Calculations on non-crystalline Ta0.6Si0.22Ti0.18O2.3 with r2SCAN with HSE06's shift (remark: a learned potential made the glass) yield a calculated Tauc bandgap E_g of 4.55 eV and a refractive index n at λ = 633 nm of 1.986.